First-principles data

Q: What does PBEsol give for monoclinic Mg5Hg (space group P2/m, #10)?
A: The average nearest-neighbor distance at the 12-coordinate Hg site is 3.121 Å.